r2SCAN on HSE06 geometries gives a defect pair of lutetium incorporated on the hafnium sublattice and zirconium incorporated on the hafnium sublattice in m-hafnium(IV) oxide (charge 0, spin 1/2, about C1 symmetry, nucleus: O with 2 Hf at 2.00 to 2.09 Å and 1 Lu at 2.14 Å, 2.86 Å from the atom with the most spin) a ¹⁷O NQCC of 1.20 MHz and a net spin within the atom's Voronoi cell of 0.041 electrons.